Simulation summary

amorphous In-Ga-Zn oxide (In:Ga:Zn = 2:3:1), O atom (bonded to 1 In and 2 Ga; to 2 In and 1 Ga without the defect; 2.90 Å from the defect) at an O vacancy holding one H (charge -1; as H on metal; the missing O was bonded to 3 In; nearest metals In at 1.8 Å, In at 2.3 Å, In at 2.5 Å, Zn at 2.9 Å and Ga at 3.0 Å) by LAK on r2SCAN geometries (remark: such values missed their lab check; a learned potential made the glass; metals trap two of the electrons, and in HSE06 such forms are almost never as stable as charge +1) => ¹⁷O quadrupole coupling C_Q (eQV_zz/h) 5.04 MHz
2H-WSe2 (P63/mmc) with Hf on 4.17% of the W sites (6.7×10²⁰ cm⁻³), bulk layered crystal, periodic array of neutral dopants, at the undoped r2SCAN+rVV10 lattice, no spin-orbit coupling by r2SCAN on r2SCAN+rVV10 geometries (remark: the same calculation in HSE06 missed its lab check) => calculated dopant-induced band-gap change ΔEg between host-derived band edges -0.079 eV